At the PET-OMat-S (machine-learned potential) level, SrPtZn [P-62m] shows a bulk modulus of 59 GPa.
At the HSEsol level, NiMoNb3Ti [I4/mmm] (remark: doubtful: the cell and its end members may not have kept one structure) shows an energy of mixing from Ti4MoNi and Nb4MoNi in the P4/mmm structure of -59.87 meV/atom.
According to MS-B86bl, Mn5Si3-type Zr5Si3 [P63/mcm] has a density of states within about 0.4 eV of the Fermi level of 0.505 states/eV per atom.
At the GGA-PBEsol level, a (10-11) slab of manganese metal (Mn) [R-3m] (t_film = 10.6 Å) (remark: doubtful) shows a surface energy of 3.18 J/m2.
At the GGA-PBEsol level, a (010) slab of PtLu2 [Pnma] (t_film = 9.2 Å) shows a density of states within about 0.4 eV of the Fermi level of 0.920 states/eV per atom.
At the r²SCAN level, AlZnTi2 [P4/mmm] shows a density of states within about 0.4 eV of the Fermi level of 0.879 states/eV per atom.
At the r2SCAN+SOC level, a (110) slab of SnAgMg [F-43m] (t_film = 9.1 Å) shows a density of states within about 0.2 eV of the Fermi level of 0.563 states/eV per atom.
According to PET-OMat-S+D3(BJ) (machine-learned potential), Ga4SiGeTe2 [I-4] has a bulk modulus of 51 GPa.